Computed values

At the r2SCAN+rVV10 level, monoclinic IrBa2Ge in Cm, No. 8 shows a net magnetic moment μ of 0.00 μ_B/atom.
According to r2SCAN+rVV10 with HSE06 band edges, trigonal HfTe2 (0001) deposited on cubic PbS (110) (remark: this method failed a lab check: a barrier's change between two metals on one substrate) has a Schottky barrier height for electrons of 0.29 eV and a Schottky barrier height for holes of 0.01 eV.